DFT results

r2SCAN meta-GGA run on MgTaN2 (P6_3/mmc) (remark: the magnetic order is undecided) finished: net magnetic moment μ = 0.2 Bohr magnetons per atom
r2SCAN meta-GGA run on BaTlSn (P3m1) finished: net magnetic moment μ = 0.0 Bohr magnetons per atom